an N vacancy near the interface of SiO2 deposited on the polar faces of GaN (depth 3.9 Å in the GaN, Ga-polar (0001) face against SiO2, interface 1) was studied in TASK (remark: one site in one model; one charge is only metastable; the same calculation in HSE06 missed its lab check), where its transition level above valence band of GaN (+2/+1) equals -0.05 eV.